| compound | space group | system | method | remark | result |
|---|---|---|---|---|---|
| orthorhombic Zn2CdSe3 | Cmc2_1, No. 36 | - | DFT-r2SCAN | - | hole conductivity effective mass (directional harmonic mean) 0.315 m_0 |
| Bi4Ga4Se8TeS3 | Pm | - | PET-MAD-S 1.6+D3(BJ) (machine-learned potential) | without LO-TO splitting | ω_max(Γ) 418 1/cm |
| orthorhombic FeSn2 | Fmmm, No. 69 | - | DFT-PBEsol | - | lattice parameter along the a axis 5.248 angstrom; unit cell dimension b 9.102 angstrom; unit-cell edge length c 9.112 angstrom; D_calc 8.950 g/cm³; average nearest-neighbor distance 2.705 angstrom |
| trigonal AgCuBrI | P3m1, No. 156 | - | DFT-r2SCAN | - | lattice parameter along the a axis 4.288 angstrom; unit-cell edge length c 7.193 angstrom; D_calc 5.483 g/cm³; average nearest-neighbor distance 2.565 angstrom |
| rhombohedral PbLaPSe | R3m, No. 160 | - | LAK | - | mean atomic volume 30.8 Å³ per atom |
| rhombohedral BaAl2TiO6 | R3, No. 146 | R3 atomic arrangement with 67% mixed pairs | DFT-PBEsol | - | ΔEf -3.08 eV/atom |
| monoclinic NaGaCr2O8 | C2/m, No. 12 | (100) in-plane biaxial strain of +1.2% | DFT-r2SCAN | - | mean atomic volume 13.3 Å³ per atom |
| monoclinic Sr2Mg2SiSn | P2_1/m, No. 11 | - | DFT-r2SCAN | - | ⟨dNN⟩ (Sn site, 4-fold coordination) 2.954 angstrom |
| c-BN | - | - | GFN1-xTB (tight binding) | - | electron band mass 0.92 m_0 |
| tetragonal Ba2FeF6 | I4/mmm, No. 139 | - | DFT-PBEsol | - | magnetic moment 0.44 μ_B/atom |
| Nb2Al3 | Cmcm | - | DFT-r2SCAN | - | ΔEf -0.29 eV/atom |
| tetragonal Cs2CdGeO4 | I-4, No. 82 | - | MACE-MPA-0 (machine-learned potential) | - | ΔEf -1.68 eV/atom |
| Zn2LaBiO6 | R-3 | - | DFT-PBEsol | - | electron band mass 0.46 m_0 |
| rhombohedral Pd3Te8 | R-3, No. 148 | - | MACE-MPA-0 (machine-learned potential) | - | ΔEf -0.29 eV/atom |
| Cs2SnCl3Br | I4mm | - | B3LYP | - | calculated minimum direct band gap 2.676 eV |
| orthorhombic PtCuPTe2 | Cmc2_1, No. 36 | - | DFT-PBEsol | - | N(E) within ~0.2 eV of EF 0.235 states/eV per atom |
| trigonal Sc6SeTe8 | P3m1, No. 156 | - | revPBE0 | - | calculated Eg 1.81 eV |
| tetragonal Sc4TaNbCo6 | I4/mmm, No. 139 | - | DFT-r2SCAN | - | stiffness matrix element C13 71.87 GPa; stiffness matrix element C33 232.2 GPa; stiffness matrix element C44 71.90 GPa; highest spin magnetic moment among all atomic sites 1.332 Bohr magnetons; Poisson's ratio νH in the Hill approximation 0.262; polycrystalline longitudinal elastic wave velocity vl 5.536 km s⁻¹ |
| trigonal Cr2NbWN4 | P3m1, No. 156 | (0001) in-plane biaxial strain of -0.8% | MN15-L | - | N(E) within ~0.2 eV of EF 0.356 states/eV per atom |
| tetragonal MnRu4Si3 | I4/mmm, No. 139 | - | MACE-MPA-0 (machine-learned potential) | - | shear modulus (VRH average) 133.0 GPa; Young's modulus E in the Hill approximation 341.6 GPa; highest zone-center phonon frequency of the computed cell 375.8 1/cm; Poisson's ratio νH in the Hill approximation 0.284; polycrystalline longitudinal elastic wave velocity vl 7.075 km s⁻¹; polycrystalline transverse sound velocity 3.886 km s⁻¹ |
| triclinic C28H30O2S2 | P-1, No. 2 | pressure: 3 GPa | SCC-DFTB+LJ (tight binding) | - | calculated minimum direct band gap 1.432 eV |
| Ga4Al3PAs6 | R3m | - | DFT-r2SCAN | - | D_calc 4.442 g/cm³; average nearest-neighbor distance 2.434 angstrom; lattice parameter along the a axis 3.989 angstrom; unit-cell edge length c 68.39 angstrom; ⟨dNN⟩ (Ga site, 4-fold coordination) 2.445 angstrom |
| orthorhombic GaAlPAs | Pmm2, No. 25 | - | DFT-PBEsol | - | static dielectric constant ε0 12.5 |
| tetragonal Na2ZnSiSe4 | I-4, No. 82 | pressure: 2 GPa | TASK | - | hole conductivity effective mass (directional harmonic mean) 0.697 m_0 |